When an ordered monolayer of the phosphonic acid C12H24F3O3P (R-PO(OH)2 → RPO3H* + H*, R = 12,12,12-trifluorododecyl, H* on a surface anion) on unfunctionalized GaN(10-10) (Γ = 4.06 molecules nm⁻², 2/cell) is calculated with rev-vdW-DF2 (remark: this kind of calculation missed its lab check; protons moved, so the layer isn't quite the equation's product), the monolayer thickness (from the uncoated surface's top atom to the molecules', not counting H) is 15.6 Å.

We ran rev-vdW-DF2 on an ordered monolayer of the amine C6H7N (R-NH2 → RNH2*, R = phenyl) on bare Ru(10-10) surface (Γ = 4.36 molecules nm⁻², 2/cell) (remark: this kind of calculation missed its lab check) and found that its monolayer thickness (from the uncoated surface's top atom to the molecules', not counting H) is 5.8 Å.

When an ordered monolayer of the thiol C12H23F3S (R-SH → RS* + ½ H2, R = 12,12,12-trifluorododecyl) on bare Ta(110) surface (Γ = 3.72 molecules nm⁻², 2/cell) is calculated with rev-vdW-DF2 (remark: this kind of calculation missed its lab check), the monolayer thickness (from the uncoated surface's top atom to the molecules', not counting H) is 13.8 Å.

We ran rev-vdW-DF2 on an ordered monolayer of the carboxylic acid C5H10O2 (R-COOH → RCOO* + ½ H2, R = butyl) on bare Nb(110) (3.72 molecules per nm², 2 per cell) (remark: this kind of calculation missed its lab check; a carboxylate has bent over, and binds through its carbon too) and found that its monolayer thickness (from the uncoated surface's top atom to the molecules', not counting H) is 5.4 Å.